Calculated properties

compound & space group & case & functional & remark & result \\
\hline
amorphous 4:1:1 indium-gallium-zinc oxide & - & In atom (bonded to 5 O; 2.58 Å from the defect) at interstitial H (charge -1; as a hydroxyl; nearest metals Ga at 2.5 Å, Ga at 2.5 Å, In at 2.6 Å, In at 2.7 Å and In at 2.8 Å) & r²SCAN & such values missed their lab check, which had only other elements; a learned potential made the glass; the structure isn't a minimum in HSE06; metals trap two of the electrons, and in HSE06 such forms are almost never as stable as charge +1 & ¹¹⁵In quadrupole coupling C_Q (eQV_zz/h) 220 MHz; η_Q 0.70 \\
the reaction CHC* → CH* + C* on Sc/Si-terminated ScSi(010) (axes c < a < b) & - & - & harmonic transition-state theory on optB88-vdW//rev-vdW-DF2 & the same calculation in rev-vdW-DF2 missed its lab check on barriers & log10 of the forward rate constant in s⁻¹ at 200 °C -4.7; log10 of the forward rate constant in s⁻¹ at 300 °C -1.6; log10 of the forward rate constant in s⁻¹ at 400 °C 0.6; log10(k_rev/s⁻¹) at 300 °C, per site at unit coverages 3.9 \\
alpha-aluminum(III) oxide & #167 & complex formed by Ga on the Al site and C on the Al site (Ga_Al–C_Al), charge +3, spin 1, about C1 symmetry, nucleus: Al with 6 O at 1.83 to 2.00 Å, 3.26 Å from the atom with the most spin & PBEsol on HSE06 geometries & - & Voronoi spin population of the atom -0.004 electrons \\
NbAs & I41md & free-standing 1.65 nm diameter [100] nanowire, 42 atoms per repeat, as Nb21As21, 300 K, current along the wire & r²SCAN & not checked against measurements; partly reconstructed from the ideal cut; magnetic here, unlike the bulk, perhaps spuriously; its moments gain little, and may vanish with more k-points & ballistic conductance G with a rigid -0.2 eV shift of the Fermi level 6.07 G₀; ballistic conductance G with a rigid -0.1 eV shift of the Fermi level 6.11 G₀; ballistic conductance G with a rigid +0.1 eV shift of the Fermi level 5.48 G₀; ballistic conductance G with a rigid +0.2 eV shift of the Fermi level 5.13 G₀ \\
wurtzite aluminium nitride & - & complex formed by Li on the Al site and Ge on the Al site (Li_Al–Ge_Al), charge 0, spin 1/2, about Cs symmetry, nucleus: Al with 4 N at 1.89 to 1.90 Å, 2.82 Å from the atom with the most spin & HSE & the isotropic part lacks core polarization & smallest-magnitude principal value of the ²⁷Al hyperfine tensor 5.91 MHz; aluminum-27 A-tensor principal value ranked second by magnitude 5.91 MHz; principal ²⁷Al hyperfine coupling of largest magnitude 7.07 MHz \\
zinc-blende Si₀.₅Ge₀.₅ & #216 & Au on the Si site (Au_Si), atomically ordered alloy, net magnetization 1 μB/cell (q = 0), 0 μB/cell (q = -1) & r²SCAN & the spin is unsure; this method missed its lab check & trap level E_t − E_v (-1/0) 0.36 eV; trap depth E_c − E_t (-1/0) 0.41 eV \\
α-cristobalite SiO₂(101) with a single-silanol density of 4.9 nm⁻² & - & band of the C-C stretch of CH2 bonded to two C (mixed with the bend of CH bonded to two C and Ru; one mode per cell) at the reacting site after the step Ru(chd)(CO)3 → Ru(chd)(CO)2* + CO (chd = 1,3-cyclohexadiene), cell covering 1.6 square nanometres & GGA-PBEsol & not checked against measurements; the product may have lower forms & absolute IR intensity A per cell (E-field perpendicular to the surface) 0.4 km/mol \\
amorphous InGaO_x (In/Ga = 2/1) & - & O atom (neighbours Ga at 1.85 Å (which has 4 O), In at 2.14 Å (5 O), In at 2.32 Å (6 O), In at 2.33 Å (6 O)), quenched, defect-free, sample ID 6, 1 eV broadening applied, energy calibrant: measured ZnO peak & r²SCAN with half a core hole & not checked against measurements; a learned potential made the glass & O K-edge XAS peak cross-section (1st of 3 peaks) 0.96 Mb; O K-edge XAS peak cross-section (peak 2 of 3) 0.93 Mb; O K-edge absorption cross section at the 3rd of 3 peaks 0.95 Mb \\
Cl on O's site in amorphous In-Zn oxide (In:Zn = 5:1) & - & mean over sites, Fermi level at the conduction band minimum, against ½Cl2 and ½O2 & HSE06 (relaxed in HSE06) & a learned potential made the glass; not checked against measurements; some sites trap no further electrons & formation energy at charge +1 0.76 eV \\
tetragonal NbAl₃ (niobium trialuminide) & #139 & D0₂₂, uniaxial tension along [100], other stresses relaxed & RPBE & - & σ_true (tension, ε = 13.8%) 20.4 GPa \\
the reaction CH3O* → CH3* + O* on Si-terminated HfSi(210) (axes b < c < a) & - & - & r²SCAN+rVV10//rev-vdW-DF2 & not checked against measurements & reaction energy relative to isolated adsorbed species, without coadsorbate interactions -1.04 eV \\
surface reaction CNH₂_ads → NH₂_ads + C_ads at the Al-terminated (101̄1) surface of Ni₂Al₃ & - & - & r²SCAN+rVV10//rev-vdW-DF2 & the same calculation in rev-vdW-DF2 missed its lab check & activation energy (E_a) relative to the adsorbed reactant state 0.67 eV \\
heavily Y-doped ZnO (P6₃mc) at a doping level of 5.9×10²⁰ cm⁻³ (1.39% of Zn replaced) & - & periodic dopants in the neutral charge state, lattice vectors of the r2SCAN-relaxed undoped host, spin-orbit effects omitted & LAK on r²SCAN geometries & the same calculation in HSE06 missed its lab check & E_F relative to the VB edge 2.316 eV; energy upshift ΔE of the fundamental absorption edge 0.941 eV; conduction-electron optical mass m_opt 0.401 m_e; unscreened plasma frequency 1.42 eV \\
gaseous Sn(O)H & - & name: hydridooxotin & G0W0@ωB97X-D3(BJ)//ωB97X-D3(BJ) & not checked against measurements & binding energy of occupied level 7, counted from the highest, with levels of like energy grouped 13.4 eV; binding energy of occupied level 8, counted from the highest, with levels of like energy grouped 15.4 eV; binding energy of occupied level 9, counted from the highest, with levels of like energy grouped 15.8 eV; binding energy of occupied level 10, counted from the highest, with levels of like energy grouped 26.9 eV; binding energy of occupied level 11, counted from the highest, with levels of like energy grouped 29.1 eV \\
substitutional W (Si site) at the (011) twin boundary of NiSi in the MnP structure & - & GB solute coverage = 1.51 atoms nm⁻² & RPBE & not checked against measurements & energy of segregation from the same kind of site in bulk NiSi to the most stable site (negative if bound) -0.05 eV \\
gaseous IF & - & name: iodine monofluoride & binary-encounter-Bethe (BEB) theory on G0W0 levels//ωB97X-D3(BJ) & not checked against measurements & k_ion (Maxwellian electrons, k_BT = 2 eV) 1.7e-16 m³/s; k_ion (Maxwellian electrons, k_BT = 3 eV) 1.4e-15 m³/s; k_ion (Maxwellian electrons, k_BT = 5 eV) 8.8e-15 m³/s; k_ion (Maxwellian electrons, k_BT = 10 eV) 4.3e-14 m³/s \\